DFT results

[LAK on r2SCAN geometries] amorphous indium gallium zinc oxide with an atomic ratio of In:Ga:Zn = 1:3:2, O atom (neighbours Ga at 1.87 Å (which has 5 O), Zn at 1.96 Å (4 O), In at 2.11 Å (5 O); H at 2.25 Å; 2.25 Å from the defect) at interstitial H (charge 0; as H on metal; nearest metals Zn at 1.9 Å, In at 2.2 Å, Ga at 2.2 Å, Ga at 3.1 Å and Ga at 3.3 Å) (remark: a learned potential made the glass; the structure isn't a minimum in HSE06; this form is never the stable one in HSE06): one-third of the trace of the ¹⁷O hyperfine tensor = -43.0 MHz, smallest-magnitude principal value of the ¹⁷O hyperfine tensor = -12.0 MHz, ¹⁷O HFC tensor principal value of intermediate magnitude = -13.0 MHz, oxygen-17 principal hyperfine parameter A of largest magnitude = -103 MHz
[r2SCAN] a-InGaZnO4 (cooling rate 270 K/ps), O atom (neighbours Ga at 1.83 Å (which has 3 O), In at 2.17 Å (6 O), In at 2.21 Å (5 O), In at 2.21 Å (6 O); 2.88 Å from the defect) at an O vacancy (charge +1; the missing O was bonded to 1 In, 1 Ga and 1 Zn; nearest metals Zn at 1.7 Å, Ga at 2.1 Å, In at 2.5 Å, Ga at 3.2 Å and Ga at 3.5 Å) (remark: not checked against measurements; a learned potential made the glass; this form is never the stable one in HSE06): one-third of the trace of the ¹⁷O hyperfine tensor = -50.7 MHz, smallest-magnitude principal value of the ¹⁷O hyperfine tensor = -38.3 MHz, ¹⁷O HFC tensor principal value of intermediate magnitude = -38.5 MHz, oxygen-17 principal hyperfine parameter A of largest magnitude = -75.3 MHz
[HSE06 on r2SCAN geometries] amorphous Ga-Zn oxide (Ga:Zn = 1:5), O atom (neighbours Zn at 1.83 Å (which has 3 O), Zn at 2.00 Å (4 O), Zn at 2.01 Å (4 O), Zn at 2.18 Å (4 O); 2.49 Å from the defect) at an O vacancy (charge +1; the missing O was bonded to 4 Zn; nearest metals Zn at 2.0 Å, Zn at 2.0 Å, Zn at 2.1 Å, Zn at 2.2 Å and Zn at 2.8 Å) (remark: not checked against measurements; a learned potential made the glass; it may ionize in a larger cell; this form is never the stable one in HSE06): one-third of the trace of the ¹⁷O hyperfine tensor = -54.8 MHz, smallest-magnitude principal value of the ¹⁷O hyperfine tensor = -48.8 MHz, ¹⁷O HFC tensor principal value of intermediate magnitude = -49.1 MHz, oxygen-17 principal hyperfine parameter A of largest magnitude = -66.5 MHz
[LAK on r2SCAN geometries] amorphous indium gallium zinc oxide with an atomic ratio of In:Ga:Zn = 2:1:3, O atom (neighbours Ga at 1.81 Å (which has 3 O), Ga at 1.83 Å (4 O), In at 2.18 Å (6 O); 3.02 Å from the defect) at an O vacancy (charge +1; the missing O was bonded to 1 Ga and 3 Zn; nearest metals Ga at 1.8 Å, Zn at 1.9 Å, Zn at 2.4 Å, Zn at 2.4 Å and Zn at 3.3 Å) (remark: not checked against measurements; a learned potential made the glass; it may ionize in a larger cell; this form is never the stable one in HSE06): one-third of the trace of the ¹⁷O hyperfine tensor = -22.3 MHz, smallest-magnitude principal value of the ¹⁷O hyperfine tensor = -12.3 MHz, ¹⁷O HFC tensor principal value of intermediate magnitude = -12.7 MHz, oxygen-17 principal hyperfine parameter A of largest magnitude = -42.0 MHz
[r2SCAN] amorphous indium gallium zinc oxide with an atomic ratio of In:Ga:Zn = 1:4:1, O atom (neighbours Ga at 1.86 Å (which has 4 O), Ga at 1.88 Å (3 O), Zn at 2.12 Å (4 O), Ga at 2.19 Å (5 O); 3.27 Å from the defect) at an O vacancy (charge +1; the missing O was bonded to 1 In and 3 Ga; nearest metals Ga at 1.8 Å, Ga at 2.1 Å, Ga at 2.5 Å, In at 2.5 Å and Ga at 3.2 Å) (remark: not checked against measurements; a learned potential made the glass; this form is never the stable one in HSE06): one-third of the trace of the ¹⁷O hyperfine tensor = -33.4 MHz, smallest-magnitude principal value of the ¹⁷O hyperfine tensor = -24.5 MHz, ¹⁷O HFC tensor principal value of intermediate magnitude = -24.8 MHz, oxygen-17 principal hyperfine parameter A of largest magnitude = -50.8 MHz
[HSE06 on r2SCAN geometries] amorphous indium gallium zinc oxide with an atomic ratio of In:Ga:Zn = 2:3:1, O atom (neighbours Ga at 1.88 Å (which has 4 O), Ga at 2.09 Å (3 O), Zn at 2.12 Å (5 O), In at 2.16 Å (4 O); 2.49 Å from the defect) at an O vacancy (charge +1; the missing O was bonded to 1 In and 2 Ga; nearest metals Ga at 1.7 Å, In at 2.1 Å, Ga at 2.3 Å, Ga at 3.2 Å and Ga at 3.7 Å) (remark: not checked against measurements; a learned potential made the glass; this form is never the stable one in HSE06): one-third of the trace of the ¹⁷O hyperfine tensor = -64.5 MHz, smallest-magnitude principal value of the ¹⁷O hyperfine tensor = -56.7 MHz, ¹⁷O HFC tensor principal value of intermediate magnitude = -56.8 MHz, oxygen-17 principal hyperfine parameter A of largest magnitude = -80.2 MHz
[HSE06 on r2SCAN geometries] amorphous indium gallium zinc oxide with an atomic ratio of In:Ga:Zn = 3:2:1, O atom (neighbours Ga at 1.85 Å (which has 4 O), Ga at 1.90 Å (3 O), Zn at 1.91 Å (3 O); 2.63 Å from the defect) at an O vacancy holding one H (charge 0; as H on metal; the missing O was bonded to 1 Ga and 3 Zn; nearest metals Zn at 1.7 Å, Ga at 1.8 Å, Zn at 2.0 Å, In at 3.2 Å and Ga at 3.5 Å) (remark: not checked against measurements; a learned potential made the glass; this form is never the stable one in HSE06): one-third of the trace of the ¹⁷O hyperfine tensor = -40.3 MHz, smallest-magnitude principal value of the ¹⁷O hyperfine tensor = -28.7 MHz, ¹⁷O HFC tensor principal value of intermediate magnitude = -28.9 MHz, oxygen-17 principal hyperfine parameter A of largest magnitude = -63.2 MHz
[r2SCAN] amorphous gallium zinc oxide with an atomic Ga:Zn ratio of 2:1, O atom (neighbours Ga at 1.88 Å (which has 4 O), Ga at 1.91 Å (4 O), Ga at 1.93 Å (3 O); 2.57 Å from the defect) at an O vacancy (charge +1; the missing O was bonded to 2 Ga and 1 Zn; nearest metals Zn at 1.9 Å, Ga at 1.9 Å, Ga at 2.5 Å, Ga at 3.1 Å and Ga at 3.2 Å) (remark: not checked against measurements; a learned potential made the glass; this form is never the stable one in HSE06): one-third of the trace of the ¹⁷O hyperfine tensor = -117 MHz, smallest-magnitude principal value of the ¹⁷O hyperfine tensor = -103 MHz, ¹⁷O HFC tensor principal value of intermediate magnitude = -104 MHz, oxygen-17 principal hyperfine parameter A of largest magnitude = -143 MHz
[HSE06 on r2SCAN geometries] Ga2O3 with an amorphous structure, O atom (neighbours Ga at 1.88 Å (which has 5 O), Ga at 1.91 Å (4 O), Ga at 1.94 Å (5 O); 2.38 Å from the defect) at interstitial H (charge 0; as unbonded H; nearest metals Ga at 2.6 Å, Ga at 2.9 Å, Ga at 2.9 Å, Ga at 2.9 Å and Ga at 3.0 Å) (remark: a learned potential made the glass; the structure isn't a minimum in HSE06; this form is never the stable one in HSE06): one-third of the trace of the ¹⁷O hyperfine tensor = -21.6 MHz, smallest-magnitude principal value of the ¹⁷O hyperfine tensor = -13.2 MHz, ¹⁷O HFC tensor principal value of intermediate magnitude = -13.3 MHz, oxygen-17 principal hyperfine parameter A of largest magnitude = -38.3 MHz
[HSE06 on r2SCAN geometries] amorphous indium zinc oxide with an atomic In:Zn ratio of 1:2, O atom (neighbours Zn at 2.00 Å (which has 4 O), Zn at 2.00 Å (4 O), Zn at 2.05 Å (4 O), In at 2.13 Å (3 O); 4.17 Å from the defect) at an O vacancy holding one H (charge 0; as H on metal; the missing O was bonded to 3 Zn; nearest metals Zn at 1.6 Å, Zn at 1.7 Å, Zn at 2.8 Å, Zn at 3.1 Å and In at 3.2 Å) (remark: not checked against measurements; a learned potential made the glass; this form is never the stable one in HSE06): one-third of the trace of the ¹⁷O hyperfine tensor = -37.4 MHz, smallest-magnitude principal value of the ¹⁷O hyperfine tensor = -24.0 MHz, ¹⁷O HFC tensor principal value of intermediate magnitude = -24.2 MHz, oxygen-17 principal hyperfine parameter A of largest magnitude = -63.9 MHz
[r2SCAN] amorphous gallium zinc oxide with an atomic Ga:Zn ratio of 5:1, O atom (neighbours Ga at 1.90 Å (which has 4 O), Ga at 1.92 Å (4 O), Zn at 2.01 Å (4 O); 2.64 Å from the defect) at an O vacancy (charge +1; the missing O was bonded to 3 Ga; nearest metals Ga at 1.7 Å, Ga at 1.7 Å, Ga at 1.9 Å, Ga at 3.2 Å and Zn at 3.3 Å) (remark: not checked against measurements; a learned potential made the glass; this form is never the stable one in HSE06): one-third of the trace of the ¹⁷O hyperfine tensor = -184 MHz, smallest-magnitude principal value of the ¹⁷O hyperfine tensor = -168 MHz, ¹⁷O HFC tensor principal value of intermediate magnitude = -168 MHz, oxygen-17 principal hyperfine parameter A of largest magnitude = -216 MHz
[LAK on r2SCAN geometries] amorphous gallium zinc oxide with an atomic Ga:Zn ratio of 1:1, O atom (neighbours Ga at 1.91 Å (which has 4 O), Ga at 1.93 Å (4 O), Zn at 2.07 Å (4 O), Zn at 2.24 Å (4 O); 2.84 Å from the defect) at an O vacancy (charge +1; the missing O was bonded to 1 Ga and 3 Zn; nearest metals Zn at 1.6 Å, Zn at 1.7 Å, Zn at 2.4 Å, Ga at 3.1 Å and Ga at 3.3 Å) (remark: not checked against measurements; a learned potential made the glass; this form is never the stable one in HSE06): one-third of the trace of the ¹⁷O hyperfine tensor = -35.1 MHz, smallest-magnitude principal value of the ¹⁷O hyperfine tensor = -28.8 MHz, ¹⁷O HFC tensor principal value of intermediate magnitude = -29.1 MHz, oxygen-17 principal hyperfine parameter A of largest magnitude = -47.2 MHz
[r2SCAN] amorphous In-Zn oxide (In:Zn = 2:1), O atom (neighbours Zn at 1.94 Å (which has 4 O), In at 2.14 Å (6 O), In at 2.23 Å (6 O), In at 2.38 Å (4 O); 2.79 Å from the defect) at an O vacancy (charge +1; the missing O was bonded to 3 In; nearest metals In at 1.8 Å, In at 2.3 Å, In at 3.4 Å, In at 3.6 Å and In at 3.7 Å) (remark: not checked against measurements; a learned potential made the glass; it may ionize in a larger cell; this form is never the stable one in HSE06): one-third of the trace of the ¹⁷O hyperfine tensor = -60.8 MHz, smallest-magnitude principal value of the ¹⁷O hyperfine tensor = -52.0 MHz, ¹⁷O HFC tensor principal value of intermediate magnitude = -52.1 MHz, oxygen-17 principal hyperfine parameter A of largest magnitude = -78.1 MHz
[HSE06 on r2SCAN geometries] amorphous gallium zinc oxide with an atomic Ga:Zn ratio of 1:2, O atom (neighbours Zn at 1.90 Å (which has 4 O), Zn at 1.92 Å (4 O), Zn at 2.01 Å (4 O), Zn at 2.08 Å (3 O); 3.35 Å from the defect) at an O vacancy (charge +1; the missing O was bonded to 1 Ga and 2 Zn; nearest metals Zn at 1.7 Å, Ga at 1.9 Å, Zn at 2.5 Å, Zn at 3.4 Å and Zn at 3.4 Å) (remark: not checked against measurements; a learned potential made the glass; this form is never the stable one in HSE06): one-third of the trace of the ¹⁷O hyperfine tensor = -25.9 MHz, smallest-magnitude principal value of the ¹⁷O hyperfine tensor = -17.4 MHz, ¹⁷O HFC tensor principal value of intermediate magnitude = -17.6 MHz, oxygen-17 principal hyperfine parameter A of largest magnitude = -42.7 MHz
[LAK on r2SCAN geometries] amorphous indium gallium oxide with an atomic In:Ga ratio of 1:1, O atom (neighbours Ga at 1.84 Å (which has 4 O), Ga at 1.87 Å (4 O), In at 2.16 Å (5 O); 2.34 Å from the defect) at interstitial H (charge 0; as H on metal; nearest metals Ga at 1.9 Å, Ga at 2.5 Å, In at 2.7 Å, Ga at 2.7 Å and In at 2.7 Å) (remark: a learned potential made the glass; this form is never the stable one in HSE06): one-third of the trace of the ¹⁷O hyperfine tensor = -32.6 MHz, smallest-magnitude principal value of the ¹⁷O hyperfine tensor = -21.7 MHz, ¹⁷O HFC tensor principal value of intermediate magnitude = -21.8 MHz, oxygen-17 principal hyperfine parameter A of largest magnitude = -54.3 MHz
[r2SCAN] amorphous In-Ga-Zn oxide (In:Ga:Zn = 1:3:6), O atom (neighbours Ga at 1.82 Å (which has 3 O), Zn at 1.97 Å (5 O), In at 2.04 Å (5 O); 3.41 Å from the defect) at an O vacancy holding one H (charge 0; as H on metal; the missing O was bonded to 1 In, 2 Ga and 1 Zn; nearest metals Ga at 1.7 Å, Ga at 1.9 Å, Zn at 1.9 Å, In at 2.6 Å and Ga at 3.2 Å) (remark: not checked against measurements; a learned potential made the glass; this form is never the stable one in HSE06): one-third of the trace of the ¹⁷O hyperfine tensor = -27.4 MHz, smallest-magnitude principal value of the ¹⁷O hyperfine tensor = -15.4 MHz, ¹⁷O HFC tensor principal value of intermediate magnitude = -15.8 MHz, oxygen-17 principal hyperfine parameter A of largest magnitude = -51.0 MHz
[LAK on r2SCAN geometries] amorphous indium gallium zinc oxide with an atomic ratio of In:Ga:Zn = 3:1:2, O atom (neighbours In at 2.14 Å (which has 6 O), In at 2.17 Å (4 O), Zn at 2.20 Å (5 O), In at 2.21 Å (6 O); 3.76 Å from the defect) at an O vacancy holding one H (charge 0; as H on metal; the missing O was bonded to 3 In and 1 Ga; nearest metals In at 2.0 Å, Ga at 2.1 Å, In at 2.2 Å, In at 2.3 Å and Zn at 3.2 Å) (remark: not checked against measurements; a learned potential made the glass; it may ionize in a larger cell; this form is never the stable one in HSE06): one-third of the trace of the ¹⁷O hyperfine tensor = -37.9 MHz, smallest-magnitude principal value of the ¹⁷O hyperfine tensor = -28.7 MHz, ¹⁷O HFC tensor principal value of intermediate magnitude = -28.9 MHz, oxygen-17 principal hyperfine parameter A of largest magnitude = -56.2 MHz
[HSE06 on r2SCAN geometries] amorphous In-Ga-Zn oxide (In:Ga:Zn = 1:1:2), O atom (neighbours Zn at 1.99 Å (which has 5 O), In at 2.15 Å (6 O), In at 2.16 Å (5 O); 3.19 Å from the defect) at an O vacancy holding one H (charge 0; as H on metal; the missing O was bonded to 1 In, 1 Ga and 2 Zn; nearest metals In at 2.0 Å, In at 2.0 Å, Zn at 2.1 Å, Ga at 2.6 Å and Zn at 3.3 Å) (remark: not checked against measurements; a learned potential made the glass; it may ionize in a larger cell; this form is never the stable one in HSE06): one-third of the trace of the ¹⁷O hyperfine tensor = -47.8 MHz, smallest-magnitude principal value of the ¹⁷O hyperfine tensor = -40.5 MHz, ¹⁷O HFC tensor principal value of intermediate magnitude = -40.6 MHz, oxygen-17 principal hyperfine parameter A of largest magnitude = -62.4 MHz
[LAK on r2SCAN geometries] amorphous indium gallium zinc oxide with an atomic ratio of In:Ga:Zn = 4:1:1, O atom (neighbours In at 2.11 Å (which has 6 O), In at 2.23 Å (5 O), In at 2.26 Å (6 O), In at 2.48 Å (6 O); 2.39 Å from the defect) at interstitial H (charge 0; as H on metal; nearest metals In at 2.2 Å, In at 2.6 Å, Ga at 2.6 Å, In at 2.7 Å and In at 3.0 Å) (remark: a learned potential made the glass; the structure isn't a minimum in HSE06; this form is never the stable one in HSE06): one-third of the trace of the ¹⁷O hyperfine tensor = -32.2 MHz, smallest-magnitude principal value of the ¹⁷O hyperfine tensor = -6.5 MHz, ¹⁷O HFC tensor principal value of intermediate magnitude = -7.0 MHz, oxygen-17 principal hyperfine parameter A of largest magnitude = -83.1 MHz
[r2SCAN] amorphous indium zinc oxide with an atomic In:Zn ratio of 1:1, O atom (neighbours Zn at 1.99 Å (which has 4 O), Zn at 2.01 Å (4 O), Zn at 2.02 Å (3 O), In at 2.16 Å (6 O); 2.89 Å from the defect) at an O vacancy (charge +1; the missing O was bonded to 1 In and 2 Zn; nearest metals Zn at 1.7 Å, Zn at 1.9 Å, In at 2.4 Å, In at 3.4 Å and Zn at 3.6 Å) (remark: not checked against measurements; a learned potential made the glass; it may ionize in a larger cell; this form is never the stable one in HSE06): one-third of the trace of the ¹⁷O hyperfine tensor = -29.6 MHz, smallest-magnitude principal value of the ¹⁷O hyperfine tensor = -23.5 MHz, ¹⁷O HFC tensor principal value of intermediate magnitude = -23.6 MHz, oxygen-17 principal hyperfine parameter A of largest magnitude = -41.6 MHz
[LAK on r2SCAN geometries] amorphous indium gallium zinc oxide with an atomic ratio of In:Ga:Zn = 1:2:1, O atom (neighbours Ga at 1.84 Å (which has 3 O), Ga at 1.90 Å (4 O), Ga at 1.92 Å (4 O); 2.83 Å from the defect) at an O vacancy (charge +1; the missing O was bonded to 3 Ga; nearest metals Ga at 1.8 Å, Ga at 1.9 Å, Ga at 2.1 Å, Zn at 2.7 Å and Ga at 3.6 Å) (remark: not checked against measurements; a learned potential made the glass; this form is never the stable one in HSE06): one-third of the trace of the ¹⁷O hyperfine tensor = -59.6 MHz, smallest-magnitude principal value of the ¹⁷O hyperfine tensor = -47.8 MHz, ¹⁷O HFC tensor principal value of intermediate magnitude = -48.2 MHz, oxygen-17 principal hyperfine parameter A of largest magnitude = -82.8 MHz
[HSE06 on r2SCAN geometries] amorphous indium zinc oxide with an atomic In:Zn ratio of 5:1, O atom (neighbours Zn at 1.97 Å (which has 4 O), In at 2.12 Å (6 O), In at 2.20 Å (4 O), In at 2.39 Å (6 O); 3.05 Å from the defect) at an O vacancy (charge +1; the missing O was bonded to 2 In and 1 Zn; nearest metals In at 1.6 Å, Zn at 2.1 Å, In at 2.5 Å, In at 2.6 Å and Zn at 2.7 Å) (remark: not checked against measurements; a learned potential made the glass; it may ionize in a larger cell; this form is never the stable one in HSE06): one-third of the trace of the ¹⁷O hyperfine tensor = -62.8 MHz, smallest-magnitude principal value of the ¹⁷O hyperfine tensor = -48.5 MHz, ¹⁷O HFC tensor principal value of intermediate magnitude = -48.9 MHz, oxygen-17 principal hyperfine parameter A of largest magnitude = -90.9 MHz
[r2SCAN] amorphous indium gallium oxide with an atomic In:Ga ratio of 1:5, O atom (neighbours Ga at 1.88 Å (which has 4 O), Ga at 1.98 Å (5 O), Ga at 2.10 Å (5 O), Ga at 2.23 Å (6 O); H at 2.25 Å; 2.25 Å from the defect) at interstitial H (charge 0; as H on metal; nearest metals Ga at 2.1 Å, Ga at 2.2 Å, Ga at 2.9 Å, Ga at 2.9 Å and In at 3.1 Å) (remark: a learned potential made the glass; the structure isn't a minimum in HSE06; this form is never the stable one in HSE06): one-third of the trace of the ¹⁷O hyperfine tensor = -30.4 MHz, smallest-magnitude principal value of the ¹⁷O hyperfine tensor = -16.0 MHz, ¹⁷O HFC tensor principal value of intermediate magnitude = -16.4 MHz, oxygen-17 principal hyperfine parameter A of largest magnitude = -58.8 MHz
[HSE06 on r2SCAN geometries] amorphous indium gallium oxide with an atomic In:Ga ratio of 3:1, O atom (neighbours Ga at 1.92 Å (which has 5 O), In at 2.11 Å (6 O), In at 2.14 Å (6 O), In at 2.63 Å (6 O); 2.02 Å from the defect) at an O vacancy (charge +1; the missing O was bonded to 3 In and 1 Ga; nearest metals Ga at 1.7 Å, In at 1.9 Å, In at 2.4 Å, In at 3.2 Å and Ga at 3.4 Å) (remark: not checked against measurements; a learned potential made the glass; it may ionize in a larger cell; this form is never the stable one in HSE06): one-third of the trace of the ¹⁷O hyperfine tensor = -47.3 MHz, smallest-magnitude principal value of the ¹⁷O hyperfine tensor = -40.0 MHz, ¹⁷O HFC tensor principal value of intermediate magnitude = -40.2 MHz, oxygen-17 principal hyperfine parameter A of largest magnitude = -61.7 MHz
[r2SCAN] amorphous indium gallium zinc oxide with an atomic ratio of In:Ga:Zn = 4:2:3, O atom (neighbours Zn at 2.16 Å (which has 5 O), In at 2.18 Å (5 O), In at 2.20 Å (5 O), In at 2.26 Å (5 O); 2.82 Å from the defect) at an O vacancy (charge +1; the missing O was bonded to 4 In; nearest metals In at 2.2 Å, In at 2.3 Å, In at 2.4 Å, In at 2.5 Å and In at 3.2 Å) (remark: not checked against measurements; a learned potential made the glass; it may ionize in a larger cell; this form is never the stable one in HSE06): one-third of the trace of the ¹⁷O hyperfine tensor = -77.0 MHz, smallest-magnitude principal value of the ¹⁷O hyperfine tensor = -71.0 MHz, ¹⁷O HFC tensor principal value of intermediate magnitude = -71.0 MHz, oxygen-17 principal hyperfine parameter A of largest magnitude = -90.0 MHz
[LAK on r2SCAN geometries] amorphous indium gallium zinc oxide with an atomic ratio of In:Ga:Zn = 2:1:1, O atom (neighbours In at 2.04 Å (which has 4 O), In at 2.15 Å (6 O), In at 2.20 Å (5 O), In at 2.24 Å (6 O); 2.71 Å from the defect) at an O vacancy (charge +1; the missing O was bonded to 3 In and 1 Ga; nearest metals In at 1.9 Å, Ga at 2.2 Å, In at 2.7 Å, In at 3.4 Å and In at 3.6 Å) (remark: not checked against measurements; a learned potential made the glass; this form is never the stable one in HSE06): one-third of the trace of the ¹⁷O hyperfine tensor = -60.3 MHz, smallest-magnitude principal value of the ¹⁷O hyperfine tensor = -50.7 MHz, ¹⁷O HFC tensor principal value of intermediate magnitude = -51.0 MHz, oxygen-17 principal hyperfine parameter A of largest magnitude = -79.1 MHz
[HSE06 on r2SCAN geometries] amorphous In-Ga-Zn oxide (In:Ga:Zn = 2:1:2), O atom (neighbours Zn at 1.88 Å (which has 4 O), Zn at 2.01 Å (4 O), In at 2.16 Å (4 O), In at 2.21 Å (5 O); 3.21 Å from the defect) at an O vacancy (charge +1; the missing O was bonded to 1 In, 1 Ga and 1 Zn; nearest metals In at 2.1 Å, Zn at 2.2 Å, Ga at 2.5 Å, Zn at 3.4 Å and Zn at 3.5 Å) (remark: not checked against measurements; a learned potential made the glass; it may ionize in a larger cell; this form is never the stable one in HSE06): one-third of the trace of the ¹⁷O hyperfine tensor = -76.7 MHz, smallest-magnitude principal value of the ¹⁷O hyperfine tensor = -67.1 MHz, ¹⁷O HFC tensor principal value of intermediate magnitude = -67.4 MHz, oxygen-17 principal hyperfine parameter A of largest magnitude = -95.6 MHz
[LAK on r2SCAN geometries] amorphous In-Ga oxide (In:Ga = 1:2), O atom (neighbours Ga at 1.81 Å (which has 3 O), Ga at 1.98 Å (6 O), In at 2.02 Å (6 O); 3.26 Å from the defect) at an O vacancy (charge +1; the missing O was bonded to 2 In and 1 Ga; nearest metals Ga at 1.9 Å, In at 2.1 Å, In at 2.7 Å, Ga at 3.5 Å and Ga at 3.5 Å) (remark: not checked against measurements; a learned potential made the glass; this form is never the stable one in HSE06): one-third of the trace of the ¹⁷O hyperfine tensor = -26.1 MHz, smallest-magnitude principal value of the ¹⁷O hyperfine tensor = -14.3 MHz, ¹⁷O HFC tensor principal value of intermediate magnitude = -14.7 MHz, oxygen-17 principal hyperfine parameter A of largest magnitude = -49.1 MHz
[LAK on r2SCAN geometries] amorphous indium gallium zinc oxide with an atomic ratio of In:Ga:Zn = 5:1:6, O atom (neighbours Zn at 1.95 Å (which has 4 O), Zn at 1.98 Å (4 O), Zn at 2.04 Å (5 O), In at 2.21 Å (4 O); 3.39 Å from the defect) at an O vacancy (charge +1; the missing O was bonded to 1 In, 1 Ga and 2 Zn; nearest metals Ga at 1.9 Å, In at 2.0 Å, Zn at 2.0 Å, Zn at 2.8 Å and Zn at 2.9 Å) (remark: not checked against measurements; a learned potential made the glass; it may ionize in a larger cell; this form is never the stable one in HSE06): one-third of the trace of the ¹⁷O hyperfine tensor = -40.3 MHz, smallest-magnitude principal value of the ¹⁷O hyperfine tensor = -31.9 MHz, ¹⁷O HFC tensor principal value of intermediate magnitude = -32.3 MHz, oxygen-17 principal hyperfine parameter A of largest magnitude = -56.7 MHz
[HSE06 on r2SCAN geometries] amorphous indium gallium oxide with an atomic In:Ga ratio of 2:1, O atom (neighbours Ga at 2.02 Å (which has 5 O), In at 2.07 Å (4 O), In at 2.11 Å (5 O); 2.94 Å from the defect) at an O vacancy (charge +1; the missing O was bonded to 4 In; nearest metals In at 2.1 Å, In at 2.2 Å, In at 2.4 Å, In at 2.5 Å and Ga at 3.4 Å) (remark: not checked against measurements; a learned potential made the glass; it may ionize in a larger cell; this form is never the stable one in HSE06): one-third of the trace of the ¹⁷O hyperfine tensor = -62.0 MHz, smallest-magnitude principal value of the ¹⁷O hyperfine tensor = -48.9 MHz, ¹⁷O HFC tensor principal value of intermediate magnitude = -49.5 MHz, oxygen-17 principal hyperfine parameter A of largest magnitude = -87.4 MHz
[r2SCAN] amorphous indium zinc oxide with an atomic In:Zn ratio of 1:5, O atom (neighbours Zn at 1.97 Å (which has 3 O), Zn at 1.97 Å (4 O), Zn at 2.11 Å (4 O), In at 2.15 Å (5 O); 3.37 Å from the defect) at an O vacancy (charge +1; the missing O was bonded to 1 In and 3 Zn; nearest metals Zn at 1.7 Å, Zn at 2.3 Å, Zn at 2.4 Å, In at 2.6 Å and Zn at 3.3 Å) (remark: not checked against measurements; a learned potential made the glass; this form is never the stable one in HSE06): one-third of the trace of the ¹⁷O hyperfine tensor = -49.1 MHz, smallest-magnitude principal value of the ¹⁷O hyperfine tensor = -35.7 MHz, ¹⁷O HFC tensor principal value of intermediate magnitude = -35.9 MHz, oxygen-17 principal hyperfine parameter A of largest magnitude = -75.5 MHz